{"compound": "WSi", "space_group": "P4/nmm, no. 129", "method": "MACE-MPA-0 (machine-learned potential)", "modulus of rigidity (Hill average) [GPa]": 169.1, "Hill Young's modulus EH [GPa]": 425.1, "C11 [GPa]": 518.5, "C12 [GPa]": 216.1, "C13 [GPa]": 186.5, "C33 [GPa]": 427.8}
{"compound": "In4Al3P3As4", "space_group": "R3m", "system": "at 4.5 GPa", "method": "revPBE0", "calculated lowest direct band-gap energy E_dir [eV]": 2.596}
{"compound": "ordered GaP0.25As0.25Sb0.5", "space_group": "Amm2, no. 38", "method": "HSE", "calculated lowest direct band-gap energy E_dir [eV]": 0.719, "median energy of optical excitations [eV]": 4.389}
{"compound": "Ag2YbLiSb2", "space_group": "P-3m1, no. 164", "system": "(0001) in-plane biaxial strain of +3%", "method": "GGA-PBEsol", "atomic volume [Å³/atom]": 22}
{"compound": "Sc2HfNiCu2Al3", "space_group": "Amm2", "system": "+1.2% biaxial strain in the (001) plane", "method": "PBEsol+DMFT", "maximum PM-phase persistent d-shell moment [μ_B]": 0.017, "max. d-shell μ_inst [μ_B]": 0.970, "quasiparticle mass renormalisation": 1.018}
{"compound": "Ga4STe5", "space_group": "C2/m", "method": "MACE-MPA-0 (machine-learned potential)", "lowest Γ-point phonon frequency excluding acoustic modes (imaginary reported as negative) [cm-1]": -107.0}
{"compound": "h-BN", "method": "GW (G0W0@PBE)", "calculated energy band gap [eV]": 5.1, "experimental value": "band gap 6.4 eV (hexagonal, approximate)"}
{"compound": "InAg6Ba2", "space_group": "P-3m1, no. 164", "method": "TM", "E_f [eV/atom]": -0.1}